Simulation summary

Crystal; System; Theory; Remark; Result
Si0.5Ge0.5(100), with OH on each dimer's Si and H on its Ge, on alternate sides of the row; "C atom (in C2H5; bonded to 3 H and C) of reacted AlEt3 (split into C4H11AlO (with OH from the slab, with no bond to the surface) and C2H5 (on Si)), coverage 0.82 per nm²"; r2SCAN ΔSCF on r2SCAN+rVV10 geometries; "its lab check passed, but had no case like this; one random arrangement of the alloy; other products may be lower"; C 1s BE (vs. E_vac of the adsorbate-free surface, one-point calibration to experiment) 289.14 eV
OH-terminated α-cristobalite SiO2(101) bearing 4.9 single Si–OH groups per square nanometer; "C atom (in C9H21O3Ti; bonded to H, O and 2 C; one of 3 alike) of the adsorbed product of the step O-SiMe3* + Ti(OiPr)4 → O-Ti(OiPr)3* + SiMe3(OiPr) (earlier: SiMe3(NMe2) binds at O-H and loses NMe2 as HNMe2), coverage 0.61 per nm²"; PBEsol ΔSCF on r2SCAN+rVV10 geometries; "its lab check passed, but had no case like this; the product may have lower forms"; C 1s BE (vs. E_vac of the adsorbate-free surface, one-point calibration to experiment) 292.14 eV
clean (001) face of HfO2 in the monoclinic phase; "C atom (in C3H7O; bonded to H, O and 2 C) of reacted iPrOH (split into C3H7O (on Hf) and H (on O)), coverage 0.95 per nm²"; HSE06 ΔSCF on r2SCAN+rVV10 geometries; "its lab check passed, but had no case like this; the surface is metastable, as it has a lower form; other products may be lower"; C 1s BE (vs. E_vac of the adsorbate-free surface, one-point calibration to experiment) 291.85 eV
clean Cu(111); "C atom (bonded to N and 3 C; one of 2 alike) of intact adsorbed Mo(NtBu)2(NMe2)2, coverage 0.67 per nm²"; RPBE ΔSCF on r2SCAN+rVV10 geometries; its lab check passed, but had no case like this; EB(C 1s) (EF = 0, calibrated to one experimental line) 286.23 eV
hydroxyl-covered anatase TiO2(001) with a terminal OH density of 4.7 × 10¹⁴ cm⁻²; "C atom (in C7H18NSi, which has no bond to the surface; bonded to 3 H and Si; C-Si 1.86 Å) of reacted trimethyl(pyrrolidino)silane (turned into C7H18NSi (with H from the slab, with no bond to the surface)), coverage 0.78 per nm²"; PBEsol ΔSCF on r2SCAN+rVV10 geometries; "its lab check passed, but had no case like this; the real surface's full reconstruction is left out; other products may be lower"; C 1s BE (vs. E_vac of the adsorbate-free surface, one-point calibration to experiment) 291.02 eV
NH2- and NH-covered beta-phase Si3N4(0001) (6.0 and 6.0 per nm², respectively); "C atom (in a molecule with no bond to the surface; bonded to 3 H and C; one of 4 alike) of intact adsorbed SiH2(NEt2)2, coverage 0.67 per nm²"; r2SCAN ΔSCF on r2SCAN+rVV10 geometries; its lab check passed, but had no case like this; C 1s BE (vs. E_vac of the adsorbate-free surface, one-point calibration to experiment) 289.26 eV
hydroxylated α-Al2O3(0001) surface with 5.1 terminal and 5.1 bridging OH groups per nm²; C atom (bonded to 2 C and N) of intact adsorbed aniline, coverage 0.73 per nm²; HSE06 ΔSCF on r2SCAN+rVV10 geometries; "at best metastable, as a reacted form is lower; a bond of the surface opens"; C 1s BE (vs. E_vac of the adsorbate-free surface, one-point calibration to experiment) 292.35 eV
Ge(100)-(2×1) slab with one OH at the same end of every dimer in a row and one H at the opposite end; "C atom (in C9H17N2Zr; bonded to 3 H and N; one of 4 alike) of the adsorbed product of the step O-H* + ZrCp(NMe2)3 → O-Zr(C5H5)(NMe2)2* + HNMe2, coverage 0.78 per nm²"; HSE06 ΔSCF on r2SCAN+rVV10 geometries; "its lab check passed, but had no case like this; the product may have lower forms"; C 1s BE (vs. E_vac of the adsorbate-free surface, one-point calibration to experiment) 289.92 eV
clean Ir(111); "C atom (in C4H10AlO; bonded to 3 H and C; one of 2 alike) of the adsorbed product of the step AlMe2(OiPr) → AlMe(OiPr)* + Me*, coverage 0.98 per nm²"; RPBE ΔSCF on r2SCAN+rVV10 geometries; "its lab check passed, but had no case like this; the product may have lower forms"; EB(C 1s) (EF = 0, calibrated to one experimental line) 284.25 eV
clean Mo(110); "C atom (bonded to 2 H, O and C; one of 4 alike) of intact adsorbed Hf(OEt)4, coverage 0.65 per nm²"; RPBE ΔSCF on r2SCAN+rVV10 geometries; its lab check passed, but had no case like this; EB(C 1s) (EF = 0, calibrated to one experimental line) 286.09 eV
Si(100)-(2×1) slab with one OH at the same end of every dimer in a row and one H at the opposite end; "C atom (bonded to 3 H and B; one of 3 alike) of intact adsorbed BMe3, coverage 0.85 per nm²"; HSE06 ΔSCF on r2SCAN+rVV10 geometries; "its lab check passed, but had no case like this; the surface is metastable, as it has a lower form"; C 1s BE (vs. E_vac of the adsorbate-free surface, one-point calibration to experiment) 287.58 eV
a-InGaZnO4 with OH coverage of 6.9 nm⁻²; "C atom (in C3H7AlO; bonded to H, O and 2 C) of the adsorbed product of the step O-H* + O-AlMe(OiPr)* → (O)2Al(OiPr)* + CH4 (earlier: AlMe2(OiPr) monomer binds at O-H and loses Me as CH4), coverage 0.86 per nm²"; r2SCAN ΔSCF on r2SCAN+rVV10 geometries; "its lab check passed, but had no case like this; one small patch, and a learned potential made the glass; the surface is metastable, as it has a lower form; the product may have lower forms"; C 1s BE (vs. E_vac of the adsorbate-free surface, one-point calibration to experiment) 291.43 eV
monoclinic ZrO2(-111) hydroxylated to 4.5 bridged OH groups/nm²; "C atom (bonded to H and 2 C; one of 5 alike) of intact adsorbed benzaldehyde, coverage 0.75 per nm²"; HSE06 ΔSCF on r2SCAN+rVV10 geometries; "its lab check passed, but had no case like this; a bond of the surface opens"; C 1s BE (vs. E_vac of the adsorbate-free surface, one-point calibration to experiment) 289.58 eV
bare cubic TaN(100), distorted; "C atom (bonded to 3 H and Pt; C-Pt 2.12 Å) of intact adsorbed Pt(MeCp)Me3, coverage 0.65 per nm²"; PBEsol ΔSCF on r2SCAN+rVV10 geometries; "its lab check passed, but had no case like this; the thin slab distorts; the surface is metastable, as it has a lower form; partly dissociated, with a bond stretched by over 18%; the slab is probably too thin, so it may be 0.4 eV off"; EB(C 1s) (EF = 0, calibrated to one experimental line) 283.84 eV
TiSi2(001) (Strukturbericht C54, clean surface); "C atom (in C2H6N; bonded to 3 H and N; one of 2 alike) of reacted ZrCp(NMe2)3 (split into C9H17N2Zr (on Si and Ti) and C2H6N (on Ti)), coverage 0.64 per nm²"; r2SCAN ΔSCF on r2SCAN+rVV10 geometries; "its lab check passed, but had no case like this; the thin slab distorts; the surface is metastable, as it has a lower form; other products may be lower"; EB(C 1s) (EF = 0, calibrated to one experimental line) 285.40 eV